amorphous HfO<sub>2</sub> film with TiN(001) top and bottom electrodes, Ti atom (bonded to 5 N at 2.00 to 2.16 Å and 1 F at 2.17 Å; bonded to the added F; in the electrode's outer plane) at F on O's site (2.0 Å into the amorphous HfO2 from the electrode's outer plane) in a stack | LAK ΔSCF on r2SCAN geometries (remark: atoms' shifts narrowly missed their lab check; one small model of the interface; the stack has a lower, rebuilt form) | XPS binding-energy shift of Ti 2p from the same atom's defect-free value: -0.21 eV